Simulation summary

SOGGA run on Hf3Co4Ge2Si2 (space group Immm), neutral Ge-on-Co antisite, 33-atom cell finished: electronic DOS in a window of about ±0.4 eV centered on the Fermi energy = 0.527 states/eV per atom
DFT (LDA) run on monoclinic Ti₄CoBi₂ (space group C2/c), neutral Ti-site vacancy, periodic cell with 28 atoms finished: electronic DOS in a window of about ±0.4 eV centered on the Fermi energy = 1.040 states/eV per atom
r²SCAN-L run on hexagonal Mg₃Y₃PdCuGa (space group P6̄), Cd replacing Cu, with 25% cadmium finished: electronic DOS in a window of about ±0.4 eV centered on the Fermi energy = 0.696 states/eV per atom
WC run on Zr5Zn2Sn (space group Fmmm) finished: electronic DOS in a window of about ±0.4 eV centered on the Fermi energy = 1.337 states/eV per atom
r²SCAN+SOC run on tetragonal TiPd₆Bi (space group P4/mmm), neutral Pd-site vacancy (next to 2 Bi, 8 Pd and 2 Ti), periodic cell with 32 atoms finished: electronic DOS in a window of about ±0.4 eV centered on the Fermi energy = 0.498 states/eV per atom
TM run on tetragonal Ag₁₂InSn₃ (space group P4/mmm), neutral Ag-site vacancy (site 3 of 5), periodic cell with 32 atoms finished: electronic DOS in a window of about ±0.4 eV centered on the Fermi energy = 0.347 states/eV per atom
HSE12s run on monoclinic Ta₂PdSe₆ (space group C2/m), neutral Ta antisite on the Pd site, periodic cell with 45 atoms finished: electronic DOS in a window of about ±0.4 eV centered on the Fermi energy = 0.168 states/eV per atom
DFT-PBEsol run on tetragonal RuCu₂Al₃ (space group P4/mmm), neutral Al-site vacancy (8-fold site), periodic cell with 24 atoms (remark: doubtful) finished: electronic DOS in a window of about ±0.4 eV centered on the Fermi energy = 0.295 states/eV per atom